Calculated properties

When interstitial O atom in the vicinity of the a-HfO$_{2}$/a-SiO$_{2}$ interface (3.4 Å into the amorphous HfO2 from interface 2, bonded to 2 O at charge +2, bonded to 4 Hf at charge -2) is calculated with DFT-HSE06 (remark: one site in one model; shallow levels aren't counted; includes a wider rearrangement of the stack; the defect moves or rebonds away from this site; its depth differs with its charge), the thermodynamically stable charge state with E$_{F}$ at the valence band maximum of amorphous HfO$_{2}$ is 2 e and the stable charge state at the CBM of amorphous HfO$_{2}$ is -2 e.
We ran TASK on V_O defect in the interface region of a-HfO$_{2}$ on a-Al$_{2}$O$_{3}$ (5.5 Å into the amorphous HfO2 from interface 1, at a site bonded to 3 Hf) (remark: one site in one model; shallow levels aren't counted; a lower structure may be missing) and found that its thermodynamically stable charge state with E$_{F}$ at the valence band maximum of amorphous HfO$_{2}$ is 2 e and its stable charge state at the CBM of amorphous HfO$_{2}$ is 0.00 e.